DFT results

formula & space group & system & theory & remark & result & observed \\
\hline
Ti2Ni2AlBi (110) surface & I-42d, No. 122 & 10.3 Å thick film & HSE06 & - & calculated bandgap energy 0.34 eV & - \\
β-Si3N4 & P63/m & - & LDA & - & calculated widest DOS gap near the Fermi level E$_F$ 4.160 eV; calculated HOMO-LUMO gap 4.160 eV & Si3N4 (amorphous): band gap = 5.0 eV (approximate value) \\
CaRhPtGa2 & P4/nmm & (100) surface, 8.5 Å film & PBEsol & - & average DOS within approximately ±0.2 eV of the Fermi level 0.408 states/eV per atom & - \\
MgGa & P-6m2, hexagonal & (11-20) surface plane, 9.5 Å thick film & r2SCAN & - & average distance from each atom to its closest neighbor 2.775 Å; film thickness t from the outermost nuclear positions 7.715 Å; shortest interatomic distance 2.739 Å & - \\
Ca$_2$LaAu$_2$ & P4/mbm, tetragonal & (101) surface plane, 7.6 Å thick film & PBEsol & - & calculated bandgap energy 0.00 eV & - \\
KPtO$_6$I & P312, trigonal & - & PBEsol & without LO-TO splitting & highest phonon wavenumber at q = 0 (without LO–TO splitting) 647 cm^-1 & - \\
HgZn$_2$Te$_3$ & I-4m2, tetragonal & - & HSE06 & - & calculated E$_g$ (direct) 1.265 eV & - \\
Ti3GeN2 & P63/mmc & As substituting for N, 1 in 16 & BEEF-vdW & - & average DOS within approximately ±0.4 eV of the Fermi level 0.504 states/eV per atom & - \\